Simulation summary

Compound; System; Theory; Carbon-silicon distance in the activated complex (bond being broken) [Å]; abs(ν_imag) at the TS, rigid slab [cm^-1]; Bader charge on the adsorbate in the transition state (net) [e]; Change in forward activation energy on including zero-point energy [eV]
surface step SiBr3CH3* → SiBr3* + CH3* on molybdenum/silicon-terminated tetragonal MoSi2(110); -; rev-vdW-DF2; 2.53; 410; -0.80; -0.09
SiH3CH3* → CH3* + SiH3* step on Si-terminated CoSi2(111) already holding 3.6 CO* per nm²; slab cell with a surface area of 1.12 nm²; rev-vdW-DF2; 2.45; 237; -0.09; -0.02